r2SCAN+rVV10, calibrated gives Co3Li4O16Sb5 in Cm an isomer shift δ(¹²¹Sb) of 2.71 mm/s.
r2SCAN+rVV10, calibrated gives CoO8P2Sb in P-1 an isomer shift δ(¹²¹Sb) of -0.27 mm/s.
r2SCAN+rVV10, calibrated predicts that Ca3Fe3O14SbSi2 in P321 has an isomer shift δ(¹²¹Sb) of 8.03 mm/s.
r2SCAN, calibrated gives Pt3Sb2 in Ibam an isomer shift δ(¹²¹Sb) of 0.00 mm/s.
r2SCAN+rVV10, calibrated predicts that CoLiO4Sb in Imma has an isomer shift δ(¹²¹Sb) of 6.68 mm/s.
r2SCAN+rVV10, calibrated predicts that FeO6SbV in P42nm has an isomer shift δ(¹²¹Sb) of 7.80 mm/s.
r2SCAN, calibrated gives HoLi3Sb2 in P-3m1 an isomer shift δ(¹²¹Sb) of 1.78 mm/s.